Calculated properties

With DFT-PBEsol, we obtain for Fe1 O7 P2 Zn1 (space group P1, #1) (remark: doubtful: the cell and its end members may not have kept one structure) a mixing energy relative to Fe2P2O7 and Zn2P2O7 in the C2/m structure of 4.932 meV per atom.